Calculated properties

| Compound | Symmetry | Functional | Result |
|---|---|---|---|
| KLa2TaO6 | C2/m | r²SCAN shifted to the HSE06 gap | long-wavelength limit of the optical refractive index n_∞ 1.93; optical dielectric constant 3.71; refractive index at 589 nm 1.96; zero-frequency electronic birefringence Δn(0) 0.018; optical birefringence at 589 nm 0.019; ν_d 42 |
| Sr3Ge2As4 | C2/c | r²SCAN+rVV10 shifted to the HSE06 gap | long-wavelength limit of the optical refractive index n_∞ 3.11; optical dielectric constant 9.64; refractive index at 589 nm 3.82; zero-frequency electronic birefringence Δn(0) 0.214; optical birefringence at 589 nm 0.239; direct absorption onset at α = 1 μm⁻¹ 1.66 eV |
| Li2SrCeCl8 | P2/m | r²SCAN+rVV10 shifted to the HSE06 gap | long-wavelength limit of the optical refractive index n_∞ 1.79; optical dielectric constant 3.20; refractive index at 589 nm 1.87; zero-frequency electronic birefringence Δn(0) 0.088; optical birefringence at 589 nm 0.103; direct absorption onset at α = 1 μm⁻¹ 2.74 eV |
| NaAg3F4 | Pmmn | r²SCAN shifted to the HSE06 gap | long-wavelength limit of the optical refractive index n_∞ 1.70; optical dielectric constant 2.90; refractive index at 589 nm 1.76; zero-frequency electronic birefringence Δn(0) 0.043; optical birefringence at 589 nm 0.057; direct absorption onset at α = 1 μm⁻¹ 2.89 eV |
| Cs2WI2Cl4 | I4/mmm | r²SCAN+U+rVV10 shifted to the HSE06 gap | long-wavelength limit of the optical refractive index n_∞ 1.99; optical dielectric constant 3.95; refractive index at 589 nm 2.09; zero-frequency electronic birefringence Δn(0) 0.100; optical birefringence at 589 nm 0.128; direct absorption onset at α = 1 μm⁻¹ 3.31 eV |
| Li4FeH6 | Im-3m | r²SCAN shifted to the HSE06 gap | long-wavelength limit of the optical refractive index n_∞ 1.80; optical dielectric constant 3.23; refractive index at 589 nm 1.84; ν_d 28; direct absorption onset at α = 1 μm⁻¹ 4.19 eV; calculated absorption edge offset above E_g 0.29 eV |
| Sr3CaCl4F4 | P4mm | r²SCAN shifted to the HSE06 gap | long-wavelength limit of the optical refractive index n_∞ 1.68; optical dielectric constant 2.81; refractive index at 589 nm 1.69; zero-frequency electronic birefringence Δn(0) 0.017; optical birefringence at 589 nm 0.018; ν_d 59 |
| La3SnO6 | R-3 | r²SCAN shifted to the HSE06 gap | long-wavelength limit of the optical refractive index n_∞ 2.04; optical dielectric constant 4.18; refractive index at 589 nm 2.11; zero-frequency electronic birefringence Δn(0) 0.011; optical birefringence at 589 nm 0.003; ν_d 20 |
| C11H10O2 | P-1 | r²SCAN+rVV10 shifted to the HSE06 gap | long-wavelength limit of the optical refractive index n_∞ 1.83; optical dielectric constant 3.35; refractive index at 589 nm 1.91; zero-frequency electronic birefringence Δn(0) 0.570; optical birefringence at 589 nm 0.700; ν_d 12 |
| Cs2KEuF6 | P-1 | r²SCAN shifted to the HSE06 gap | long-wavelength limit of the optical refractive index n_∞ 1.42; optical dielectric constant 2.02; refractive index at 589 nm 1.43; zero-frequency electronic birefringence Δn(0) 0.002; optical birefringence at 589 nm 0.003; ν_d 120 |
| SmYO2Br2 | P4mm | r²SCAN+rVV10 shifted to the HSE06 gap | long-wavelength limit of the optical refractive index n_∞ 2.00; optical dielectric constant 4.01; refractive index at 589 nm 2.04; zero-frequency electronic birefringence Δn(0) 0.087; optical birefringence at 589 nm 0.092; ν_d 37 |
| Tl3TeCl | C2/m | r²SCAN+rVV10 shifted to the HSE06 gap | long-wavelength limit of the optical refractive index n_∞ 3.25; optical dielectric constant 10.6; refractive index at 589 nm 4.34; zero-frequency electronic birefringence Δn(0) 0.247; optical birefringence at 589 nm 1.250; direct absorption onset at α = 1 μm⁻¹ 1.52 eV |
| BiBr2F | Immm | r²SCAN shifted to the HSE06 gap with spin–orbit coupling | long-wavelength limit of the optical refractive index n_∞ 2.26; optical dielectric constant 5.09; refractive index at 589 nm 2.47; zero-frequency electronic birefringence Δn(0) 0.634; optical birefringence at 589 nm 0.828; direct absorption onset at α = 1 μm⁻¹ 2.71 eV |
| (NH4)2NbOF5 | C2/c | r²SCAN+rVV10 shifted to the HSE06 gap | long-wavelength limit of the optical refractive index n_∞ 1.57; optical dielectric constant 2.48; refractive index at 589 nm 1.59; zero-frequency electronic birefringence Δn(0) 0.129; optical birefringence at 589 nm 0.138; ν_d 57 |
| Tl3SbBr6 | P4_2/m | r²SCAN+rVV10 shifted to the HSE06 gap | long-wavelength limit of the optical refractive index n_∞ 2.40; optical dielectric constant 5.76; refractive index at 589 nm 2.61; zero-frequency electronic birefringence Δn(0) 0.053; optical birefringence at 589 nm 0.060; ν_d 7.1 |
| SrTh(BO3)2 | R-3 | r²SCAN shifted to the HSE06 gap | long-wavelength limit of the optical refractive index n_∞ 1.72; optical dielectric constant 2.97; refractive index at 589 nm 1.74; zero-frequency electronic birefringence Δn(0) 0.062; optical birefringence at 589 nm 0.066; ν_d 57 |
| C4H8BrNO2 | P212121 | r²SCAN+rVV10 shifted to the HSE06 gap | long-wavelength limit of the optical refractive index n_∞ 1.64; optical dielectric constant 2.70; refractive index at 589 nm 1.66; zero-frequency electronic birefringence Δn(0) 0.047; optical birefringence at 589 nm 0.049; ν_d 51 |
| BaCeCuTeS2 | Cmcm | r²SCAN+rVV10 shifted to the HSE06 gap | long-wavelength limit of the optical refractive index n_∞ 2.39; optical dielectric constant 5.70; refractive index at 589 nm 2.53; zero-frequency electronic birefringence Δn(0) 0.099; optical birefringence at 589 nm 0.127; direct absorption onset at α = 1 μm⁻¹ 2.83 eV |
| K3Al2H9 | P6_3/mmc | r²SCAN shifted to the HSE06 gap | long-wavelength limit of the optical refractive index n_∞ 1.67; optical dielectric constant 2.79; refractive index at 589 nm 1.70; zero-frequency electronic birefringence Δn(0) 0.040; optical birefringence at 589 nm 0.045; ν_d 30 |
| CoBe4Ga | F-43m | r²SCAN shifted to the HSE06 gap | long-wavelength limit of the optical refractive index n_∞ 5.27; optical dielectric constant 27.7; refractive index at 589 nm 4.38; direct absorption onset at α = 1 μm⁻¹ 1.02 eV; calculated absorption edge offset above E_g 0.91 eV; direct absorption onset at α = 10 μm⁻¹ 1.13 eV |
| K2MnBr6 | P21/c | r²SCAN+U+rVV10 shifted to the HSE06 gap | long-wavelength limit of the optical refractive index n_∞ 2.52; optical dielectric constant 6.34; refractive index at 589 nm 1.22; zero-frequency electronic birefringence Δn(0) 0.077; optical birefringence at 589 nm 0.176; direct absorption onset at α = 1 μm⁻¹ 1.12 eV |
| LaCuNb2O7Cl | P4/mmm | r²SCAN shifted to the HSE06 gap | long-wavelength limit of the optical refractive index n_∞ 2.18; optical dielectric constant 4.75; refractive index at 589 nm 2.32; zero-frequency electronic birefringence Δn(0) 0.017; optical birefringence at 589 nm 0.050; direct absorption onset at α = 1 μm⁻¹ 2.59 eV |
| AgBiP2S6 | P-1 | r²SCAN shifted to the HSE06 gap with spin–orbit coupling | long-wavelength limit of the optical refractive index n_∞ 2.84; optical dielectric constant 8.09; refractive index at 589 nm 3.32; zero-frequency electronic birefringence Δn(0) 0.177; optical birefringence at 589 nm 0.226; direct absorption onset at α = 1 μm⁻¹ 1.93 eV |
| BaC2O4·2H2O | P2_1/c | r²SCAN+rVV10 shifted to the HSE06 gap | long-wavelength limit of the optical refractive index n_∞ 1.62; optical dielectric constant 2.62; refractive index at 589 nm 1.64; zero-frequency electronic birefringence Δn(0) 0.203; optical birefringence at 589 nm 0.216; ν_d 56 |